{"formula": "B2 ScPt", "sg": "Pm-3m", "xc": "r²SCAN, from the optical spectrum", "plasma frequency of the conduction electrons [eV]": 7.44}
{"formula": "Ba2B3S6Cl", "sg": "P-6", "xc": "HSE06", "calculated min. direct gap [eV]": 3.57, "crystallographic density Dx [g/cc]": 2.57}
{"formula": "Pt2BiLiO4", "sg": "P4/nmm", "xc": "HSE06", "calculated min. direct gap [eV]": 2.05}
{"formula": "CuK2RbS2", "sg": "C2/c", "xc": "r²SCAN+rVV10", "mean atomic volume [Å3/atom]": 30.9}
{"formula": "IrLiAs2", "sg": "Pnnm", "xc": "r2SCAN", "crystallographic density Dx [g/cc]": 9.48, "cohesive energy per atom [eV/atom]": 4.14}
{"formula": "MoTe2", "sg": "Pmn21", "xc": "r²SCAN+rVV10", "−ε1/ε2 at 633 nm": 0.00, "reflectance at 633 nm [%]": 40, "T_vis (daylight, 10 nm thick film) [%]": 30, "polarization contrast in reflectance at 633 nm [points]": 9, "mean interband contribution to Im ε between 800 and 2500 nm": 11.0, "spectrally averaged (700–1350 nm) volume-normalised absorption of a small nanosphere in water [μm² per μm³]": 3.2}
{"formula": "SrBeAsH", "sg": "P3m1", "xc": "r2SCAN", "ε∞ (r2SCAN)": 7.74}
{"formula": "Li2MgHgSb2", "sg": "I-42d", "xc": "optB86b-vdW", "formation enthalpy [eV/atom]": -0.41}
{"formula": "Cs2S2O3·H2O", "sg": "C2/m", "xc": "r²SCAN+rVV10", "mean atomic volume [Å3/atom]": 17.6}
{"formula": "fluorite-type SrBr2", "case": "temperature: 300", "xc": "r²SCAN+rVV10", "largest principal value of the r2SCAN BTE lattice thermal conductivity tensor at 300 K [W/m·K]": 1.73, "r2SCAN BTE phonon thermal conductivity κph in the direction of poorest heat conduction at 300 K [W/m·K]": 1.73, "lattice thermal conductivity anisotropy ratio κ_max/κ_min at 300 K (BTE, r2SCAN)": 1.00, "r2SCAN-BTE orientationally averaged lattice thermal conductivity at 300 K in the isotopically pure limit [W/m·K]": 1.73, "mean relative spectral width of the phonon modes at 300 K from Boltzmann transport theory at the r²SCAN level [%]": 6.6, "fractional contribution of intermode tunnelling to κph at T = 300 K from the phonon Boltzmann equation in r2SCAN [%]": 11}
{"formula": "NiCs2Sb2", "sg": "Cmcm", "xc": "r²SCAN+rVV10", "remark": "the magnetic order is undecided", "largest atomic magnetic moment [Bohr magnetons]": 0.46, "μ_0M_s [T]": 0.00, "absolute DOS spin polarization at EF [%]": 0.0, "FM stabilisation energy against the most favourable competing order [meV per magnetic atom]": -3}
{"formula": "ZrVO7P", "sg": "R-3", "xc": "a learned potential, harmonic, on a structure that the potential relaxed and DFT didn't", "lowest zone-center optical phonon frequency (MLIP, imaginary shown as negative) [cm-1]": 1, "ML-potential frequency of the top Gamma-point phonon excluding the LO shift [cm-1]": 1237, "highest phonon frequency from a machine-learned interatomic potential [cm-1]": 1237}
{"formula": "Mg2PbF6", "sg": "P-31m", "xc": "r²SCAN, of the electrons alone, at long wavelengths", "n_max − n_min": 0.013, "refraction index": 1.530}
{"formula": "RbB2F7", "sg": "P21", "xc": "r²SCAN+rVV10", "lowest optical phonon frequency at Γ [cm-1]": 37, "maximum zone-center phonon frequency with LO-TO splitting [cm-1]": 1328}
{"formula": "Rh3Lu", "sg": "Pm-3m", "xc": "PBEsol", "resistivity of a square wire of width 8 nm at 300 K [micro-ohm cm]": 25.5}
{"formula": "TaBiF6", "sg": "C2/m", "xc": "r²SCAN+rVV10", "total magnetic moment per atom [μ_B/atom]": 0.00}